| compound | space group | theory | remark | net magnetization [μB/atom] |
|---|---|---|---|---|
| YCu₂Sb₂ | Cmcm | r2SCAN+rVV10 | - | 0.00 |
| La₄Au₃Ge | Pmm2 | r2SCAN | the magnetic order is undecided | 0.04 |
| Sr₂BeO₃ | C2/c | r2SCAN | - | 0.00 |
| ZnAlAsSe | Cc | r2SCAN+rVV10 | - | 0.00 |
| Fe3Ir8 | C2/m | r2SCAN | - | 0.29 |
| Cs2Zr(BO3)2 | R-3m | r2SCAN | - | 0.00 |
| SrSn₂O₃ | Pnma | r2SCAN | - | 0.00 |
| MnOs | Pmma | r2SCAN | - | 0.00 |
| Mg2CdSe3 | Cc | HSEsol | - | 0.00 |
| Ge₂Te₃ | P3̄1m | r2SCAN+U+rVV10 | - | 0.00 |
| TiTa₂Mo | Immm | r2SCAN | - | 0.00 |
| famatinite-type Cu₃AsSe₄ | - | r2SCAN+rVV10 | - | 0.00 |
| pseudobrookite Sc₂TiO₅ | - | r2SCAN+U | - | 0.00 |
| CuPt-ordered GaAs₀.₅P₀.₅ | - | HSE06+D3 | - | 0.00 |
| AgCdGaTe₃ | C222₁ | HSE06 | - | 0.00 |
| 3C-SiC | F4̄3m | HSE06 | - | 0.00 |
| Sr₃Ta₄O₁₂ | Im3̄m | r2SCAN | - | 0.00 |
| Ti4O7 | P-1 | r2SCAN | - | 0.00 |
| BiSb₄S₈ | F4̄3m | r2SCAN+rVV10 | - | 0.00 |
| Ni₆GaSi | Fm3̄m | r2SCAN | - | 0.16 |
| Zr₃Cu₂Tl₂ | Cmmm | r2SCAN | the magnetic order is undecided | 0.00 |
| Nb₃Te₄Se₂ | C2/m | r2SCAN+rVV10 | - | 0.00 |
| Ba₄HgO | Cmcm | rev-vdW-DF2 | - | 0.00 |
| SrCuO2 | Cmcm | r2SCAN+U | - | 0.00 |